Calculated properties

GGA-PBEsol gives a (010)-oriented monoclinic Ge2Si5C surface (Cm, No. 8) (film thickness 5.5 Å) (remark: doubtful: the cells may differ in a second way, such as a distortion that only some of them made, so their differences needn't come from the stated change) an electron affinity of 4.68 eV. GGA-PBEsol predicts that a (100)-oriented orthorhombic KNOF2 surface (Pnma, No. 62) (film thickness 6.9 Å) has an electron affinity of 3.15 eV. TASK gives a (010)-oriented monoclinic WBaN3 surface (C2/m, No. 12) (film thickness 5.8 Å) an electron affinity of 0.90 eV. WC predicts that a (11-20)-oriented rhombohedral In5NP3As surface (R3m, No. 160) (film thickness 4.1 Å) has an electron affinity of 3.58 eV. r2SCAN meta-GGA predicts that the (010) surface of In2GaP2As (Cm) (4.1 Å film) has an electron affinity of 3.51 eV. HSE06 hybrid DFT predicts that a (010)-oriented monoclinic ZnCd2S2Te surface (Cm, No. 8) (film thickness 4.1 Å) has an electron affinity of 3.20 eV. HISS predicts that a sheet of As2Se3 (P-3m1) (1 layer) has an electron affinity of 4.40 eV. HSE06 hybrid DFT gives a (010) film of Cs2HOCl (about 9 Å thick (on the ordered crystal's own axes), with Tl for the outermost Cs) an electron affinity of 0.82 eV.